Computed values

With G₀W₀@r2SCAN (with r2SCAN's spin-orbit coupling added), we obtain for Na2TiTeO6 (R3, #146) a calculated min. direct gap (G0W0, incl. SOC) of 5.32 eV and a calculated difference between the direct and fundamental band gaps (G0W0+SOC) of 0.08 eV.